formula & symmetry & system & theory & remark & principal value of A(¹⁹F) with the smallest magnitude [MHz] & principal value of A(¹⁹F) with the second-largest magnitude [MHz] & largest-magnitude ¹⁹F HFC tensor principal component [MHz] & core-polarization contribution to the isotropic ¹⁹F hyperfine constant [MHz] \\
\hline
4H-silicon carbide & P63mc, no. 186 & F–Sc complex (F_i–Sc_Si), 4H polytype, charge -1, spin 1/2, on the quasi-cubic site of Si, about C1 symmetry, nucleus: F with 3 Si at 1.88 to 2.14 Å and 1 Sc at 2.11 Å, part of the defect, 2.21 Å from the atom with the most spin & HSE06 & this charge is never the stable one; in a test radical the isotropic part was over 25% off the all-electron value & 4.55 & 7.31 & 123 & -23.8 \\
polar orthorhombic hafnia & Pca21, no. 29 & F–F complex (F_O–F_O), charge +1, spin 1/2, on the O site with 3 Hf at a mean 2.10 Å and the O site with 3 Hf at a mean 2.10 Å, about C1 symmetry, nucleus: F with 3 Hf at 2.14 to 2.31 Å, part of the defect, 2.31 Å from the atom with the most spin & HSE06 & this charge is never the stable one; the electron may be partly the host's own; in a test radical the isotropic part was over 25% off the all-electron value & 150 & 151 & 249 & -17.9 \\